the gas-phase reaction NCCHO → HCN + CO by optB88-vdW//PBE0-D3(BJ) (remark: the same calculation in ωB97M-V missed its lab check on main-group barriers) → activation enthalpy at 298 K (one step) 247.9 kJ/mol
GaAs [F-43m], ordered alloy with Be on 1 of 8 Ga sites, neutral Ga7BeAs8 cell of symmetry F-43m, in tension along [111], other stresses relaxed by RPBE → true tensile stress (at 15% tensile strain) 9.03 GPa
one Zr atom on free-standing monolayer h-BN with an isolated B vacancy, rim-substituted by 3 O atoms by RPBE on r2SCAN+rVV10 geometries (remark: not checked against measurements; a trap on the path costs more to leave; the highest hop lies on one face, not in the crossing; assumes that the spin changes freely) → barrier to pass through the sheet from where it lands 0.68 eV
the gas-phase reaction CH3CH(CH3)CH3 → CH3C(CH2)CH3 + H2 by r2SCAN+rVV10//PBE0-D3(BJ) (remark: not checked against measurements) → reaction enthalpy at 298 K 121.5 kJ/mol
Ru(acac)2(CO)2 adsorbed on Al-terminated RuAl(100), acac: acetylacetonate by detailed balance with unit sticking on optB88-vdW//rev-vdW-DF2 (remark: the same calculation in rev-vdW-DF2 missed its lab check on binding energies) → log10 of the desorption rate constant in s⁻¹ (200 °C) -23.4, log10 of the desorption rate constant in s⁻¹ (300 °C) -15.4, log10 of the desorption rate constant in s⁻¹ (400 °C) -9.8
elementary step Mo(CH3C(CH2)(CH3)N)(ads) → Mo(ads) + CH3C(CH2)(CH3)N(ads) on the Mo(321) surface by optB88-vdW//rev-vdW-DF2 (remark: this method puts whole depositions too far uphill) → reaction energy (each species adsorbed separately) -0.18 eV
amorphous HfO2/monolayer MoS2 stack, mean line of the regular Hf atoms inside the amorphous HfO2 in a stack by PBEsol ΔSCF on HSE06+D3(BJ) geometries (remark: one small model of the interface) → difference of the Hf 4f binding energy from that of gaseous HfF4 (the solid's counted from the valence band maximum of monolayer MoS2, and the gas's from the vacuum level) -10.14 eV
an isolated pair of neutral S and Ge atoms, lowest electronic state found, relative to the separate atoms by scalar-relativistic LDA (remark: not checked against measurements) → interaction energy (0.5 Å apart) 1004.2 eV, interaction energy (0.6 Å apart) 554.6 eV, interaction energy (0.7 Å apart) 312.9 eV, interaction energy (0.8 Å apart) 187.4 eV, interaction energy (0.9 Å apart) 117.7 eV, interaction energy (1 Å apart) 75.49 eV
wurtzite-structure AlN containing 8.33 at.% beryllium and 8.33 at.% zirconium relative to total cations, stress-free, one quasi-random Al40Be4Zr4N48 cell by DFT-LDA → static permittivity perpendicular to c (at fixed strain) 9.32, static permittivity along c (at fixed strain) 13.27
the gas-phase reaction [Cu(iPr-amd)]2 → 2 Cu(iPr-amd), iPr-amd: N,N'-diisopropylacetamidinato by PBE0-D3(BJ) (remark: not checked against measurements; the functionals disagree widely) → dissociation enthalpy at 298 K 409.6 kJ/mol, reaction entropy at 298 K and 1 bar 248 J/(mol K)
clean surface of InGaZnO4 in the amorphous phase, N atom (bonded to 2 C and Hf, and to Zn of the surface) of intact adsorbed Hf(NMe2)4, coverage 0.86 per nm² by r2SCAN+rVV10 (remark: one small patch, and a learned potential made the glass; partly dissociated, with a bond stretched by over 18%) → shortest bond length N-C 1.47 Å, longest bond length N-C 1.49 Å, bond length N-Hf 2.27 Å, bond length N-Zn (to the surface) 2.05 Å, height above the adsorbate-free surface's top heavy atom 0.5 Å
c-silicon, point defect Cu_i, charge +1, no free-carrier scattering, 1e20 defects/cm³ by HSE06 (partly with r2SCAN force constants) + T-matrix and Boltzmann transport (remark: the same calculation in r2SCAN missed its lab check on dopants that give free carriers) → lattice thermal conductivity at 300 K (with only the defect's force-constant change, as if it had no mass) 137 W/(m K)
Ni/Si-terminated NiSi(010) surface with an adsorbed NH2 layer (lattice constants b < a < c), 1.16 nm² cell by rev-vdW-DF2 (remark: the surface itself rearranges; at best metastable in rev-vdW-DF2; the program warned about an electronic state; may be far too high, as forms that rebuild the surface were set aside) → work function (13.9 per nm²) 2.15 eV, mean Bader charge per adsorbate (13.9 per nm²) -0.82 e
interstitial O in a stack of amorphous Al2O3 between W(110) electrodes with 6.2 more O per nm², 3.3 Å inside the electrode from interface 1, 8.8×10¹³ per cm² by DFT (PBEsol) (remark: one site in one model; not checked against measurements) → formation energy at the electrode's Fermi level (against O2 molecules) 0.16 eV
Na2AuSn3 [P63/mmc], r2SCAN structure by DFT (r2SCAN) → product ρλ of resistivity and mean free path (constant mean free path, along a) 70.4 ×10⁻¹⁶ Ω m², product ρλ of resistivity and mean free path (constant mean free path, along c) 76.9 ×10⁻¹⁶ Ω m², product ρλ of resistivity and mean free path (constant mean free path, from the conductivity's mean over directions) 72.5 ×10⁻¹⁶ Ω m²
wurtzite zinc(II) oxide, point defect As_Zn, charge +1, no free-carrier scattering, 1e20 defects/cm³, averaged over directions by r2SCAN + T-matrix and Boltzmann transport (remark: this method missed its lab check on dopants that give free carriers; the defect's scattering is probably a little low) → lattice thermal conductivity at 300 K (with only the defect's force-constant change) 24.9 W/(m K)
amorphous SiCN:H with a hydrogen content of 39 at.% (simulation cell Si36N22C28H54), reaction Si-CH3 + CH3OH → Si-OCH3 + CH4 of one molecule with one Si-CH3 bond, at one 1.86 Å bond picked for a low transition state, with the attacked Si bonded to 2 N and 2 C, and the leaving C to 3 H and 1 Si at angles of 110°, 111° and 112° to the bond, with the molecule beside it, before it reacts by r2SCAN+rVV10 (remark: the glass is a bond-switching model) → Bader charge of the attacked Si 2.96 e, Bader charge of the leaving C -0.77 e, Bader charge of the molecule's O -1.17 e, Bader charge of the transferred H 0.61 e
magnesium aluminum oxide spinel [Fd-3m, no. 227], point defect Cu_Mg by DD-RSH-CAM (remark: less sure for a partly filled d or f shell; the host's gap may be too wide; this method missed its lab check) → transition level above valence band (+1/0) 1.62 eV, transition level below conduction band (+1/0) 7.62 eV, transition level above valence band (0/-1) 6.61 eV, transition level below conduction band (0/-1) 2.63 eV
initially bare W(110), then modified (added O: 1.2 per nm²), recoil ejection of O from the surface, kick along the outward normal to the O atom, which has 3 O-W bonds to the surface and is outermost, 0.85 nm² cell at 0 K, one trajectory after a recoil of 7.635 eV by r2SCAN molecular dynamics → gain in potential energy (at 5.82 fs) 1.65 eV, gain in potential energy (at 12.95 fs) 4.39 eV, gain in potential energy (at 23.22 fs) 6.07 eV, gain in potential energy (at 34.91 fs) 6.67 eV, gain in potential energy (at 52.47 fs) 7.00 eV
pseudomorphic Ru on Nb(100), 1 monolayer by r2SCAN+rVV10 → work function 4.07 eV, shortest distance from the first layer to substrate Nb 2.61 Å, Bader charge per atom of the first layer -0.94 e, magnitude of the top layer's Hirshfeld spin moment per atom 0.00 μB, top layer's d-band centre relative to the Fermi level -1.11 eV
α-cristobalite SiO2(101) with 4.9 Si-H per nm², etch step (*O)3SiH + HF(g) + NH3(g) → (*O)2SiHF + *OH + NH3(g) (HF breaking the Si-O back bond, with NH3 as the proton's relay), 1.63 nm² cell by r2SCAN+rVV10 → highest occupied level of the slab (before the step, relative to vacuum) -8.13 eV, lowest unoccupied level of the slab (before the step, relative to vacuum) -0.74 eV, highest occupied level of the slab (after the step, with any gaseous product gone, relative to vacuum) -7.96 eV, lowest unoccupied level of the slab (after the step, with any gaseous product gone, relative to vacuum) -0.71 eV
S-covered Cu(111) at a coverage of 6.1 S atoms/nm², starting from the clean surface, removal of one surface atom as Cu(g), 0.66 nm² cell by rev-vdW-DF2//r2SCAN+rVV10 (remark: not checked against measurements; an upper bound) → removal energy (at the easiest site found, with any ligands taken from the surface) 4.07 eV
the gas-phase dissociation Hf(SiMe3)Cl3⁺ → Hf(SiMe3)Cl2 + Cl⁺ by ωB97M-V//ωB97X-D3(BJ) (remark: not checked against measurements) → dissociation energy at 0 K 10.54 eV
the reaction SiN(CH3)2* + H* → HN(CH3)2* + Si* on Si-terminated C54-TiSi2(111) by harmonic transition-state theory on optB88-vdW//rev-vdW-DF2 (remark: the same calculation in rev-vdW-DF2 missed its lab check on barriers; the saddle is only one stage's, and another may be higher; DFT didn't follow the whole path) → log10 of the forward rate constant in s⁻¹ (200 °C, per site at unit coverages) 2.2, log10 of the forward rate constant in s⁻¹ (300 °C, per site at unit coverages) 4.0, log10 of the forward rate constant in s⁻¹ (400 °C, per site at unit coverages) 5.3
gas-phase dissociative electron attachment e⁻ + InMe2Et → InMe2⁻ + C2H5 by B2GP-PLYP-D3(BJ)//ωB97X-D3(BJ) (remark: not checked against measurements) → thermochemical threshold energy at 0 K 1.18 eV
amorphous In-Ga-Zn oxide (In:Ga:Zn = 4:2:3), Zn atom (bonded to 5 O at 1.90 to 2.37 Å), defect-free, quenched sample 6 by DFT (r2SCAN) (remark: such values missed their lab check; a learned potential made the glass) → quadrupole coupling C_Q of ⁶⁷Zn -25.6 MHz, field-gradient asymmetry η 0.31
reaction CH3OH* → CH3* + OH* on Si-terminated MnP-type RhSi(011) (axes b < a < c) by rev-vdW-DF2 (remark: this method missed its lab check; a structure isn't fully relaxed) → activation barrier from the adsorbed reactant 1.09 eV, energy of the transition state relative to the gas-phase reactant 0.20 eV
NH2- and NH-containing a-Si3N4 in a rearranged atomic configuration, recoil ejection of Si(NH2) from the surface, kick along the outward normal to the group Si(NH2) as a whole, which has 3 Si-N bonds to the surface and whose Si lies 2.25 Å below the highest atom, 1.16 nm² cell at 0 K, one trajectory after a recoil of 15.18 eV by r2SCAN molecular dynamics (remark: a learned potential made the glass) → kinetic energy of the Si(NH2) along the normal (at 6.63 fs) 12.45 eV, kinetic energy of the Si(NH2) along the normal (at 14.79 fs) 7.36 eV, kinetic energy of the Si(NH2) along the normal (at 24.56 fs) 3.28 eV, kinetic energy of the Si(NH2) along the normal (at 43.01 fs) 1.05 eV, kinetic energy of the Si(NH2) along the normal (at 70.24 fs) 0.59 eV, kinetic energy of the Si(NH2) along the normal (at 97.23 fs) 0.58 eV
gas-phase reaction HfBr4 + H2S → HfBr3(SH) + HBr by transition-state theory on CCSD(T)//PBE0-D3(BJ) (remark: not checked against measurements; the barrier from the reactants' complex may be much higher) → log10 of the rate per molecule in s⁻¹ under 100 Pa of the co-reactant (200 °C) -4.9, log10 of the rate per molecule in s⁻¹ under 100 Pa of the co-reactant (300 °C) -3.5, log10 of the rate per molecule in s⁻¹ under 100 Pa of the co-reactant (400 °C) -2.4
interstitial H in amorphous In-Ga oxide (In:Ga = 2:1), charge -1, with H bonded to In at 1.91 Å, In at 1.93 Å, and 2.54 Å from the nearest O by DFT (r2SCAN) (remark: a learned potential made the glass; this method's wavenumbers just missed their lab check) → highest harmonic wavenumber of H 1340 cm-1, Bader charge of H -0.46 e
the gas-phase dissociation Sn(O)Me2 → SnMe2 + O by PBE0-D3(BJ)//ωB97X-D3(BJ) (remark: not checked against measurements) → bond dissociation energy at 0 K 3.55 eV
a parallel bilayer of WSi2N4 in AbBcBbA BcCaCcB stacking, sites lettered from the bottom, anions in capitals by rev-vdW-DF2 (remark: not checked against measurements) → valence band maximum relative to the vacuum above -5.207 eV, conduction band minimum relative to the vacuum above -3.275 eV